Computed values

We ran r2SCAN with HSE06 band edges on interstitial H in YCo3O6 [C2/m] (in equilibrium with the phases into which the crystal would decompose) and found that its defect formation energy E^f for a mid-gap Fermi level is 1.72 eV.
We ran r2SCAN with HSE06 band edges on a thallium-for-lead substitution in Pb₂ZrTiO₆ (PZT 50/50) [R3m, #160] (under growth conditions most conducive to the defect, on the 3a site at (0, 0, 0)) and found that its defect formation energy E^f for a mid-gap Fermi level is -0.04 eV.
We ran r2SCAN with HSE06 band edges on a phosphorus-for-sulfur substitution in sulvanite Cu₃S₄V [P4̄3m, #215] (under the most favorable growth conditions for the defect) and found that its defect formation energy E^f for a mid-gap Fermi level is 0.99 eV.
When a europium-for-mercury substitution in HgMgP₄Sn₂ [I4̄, #82] (under the most favorable growth conditions for the defect) is calculated with r2SCAN+rVV10 with HSE06 band edges, the defect formation energy E^f for a mid-gap Fermi level is 1.24 eV.